Calculations on Ti2Pt6B (space group Fm-3m) with PBEsol (remark: doubtful: two programs disagree under PBEsol) yield a density of states within about 0.2 eV of the Fermi level of 1.396 states/eV per atom, a spin polarisation near the Fermi level of 46.36 % and a largest spin moment on one atom of 0.789 μB.
With r2SCAN, we obtain for GeSi13 (space group Cm) (external pressure of 1.5 GPa) a longest distance from Si to its first shell of neighbours of 2.385 Å and a change in volume of -1.505 %.
Calculations on Ti3Ru2Mg3 (space group P-62m) with r2SCAN yield a density of 5.028 g/cm³, a mean distance to the nearest neighbour of 2.721 Å, a lattice constant a of 7.265 Å, a lattice constant c of 3.025 Å and a mean distance from the Mg site to its 12 nearest neighbours of 2.982 Å.
With PBEsol, we obtain for TiTe3 (space group P4/mmm) (-2% biaxial strain in the (110) plane) a volume of 26.6 Å³/atom.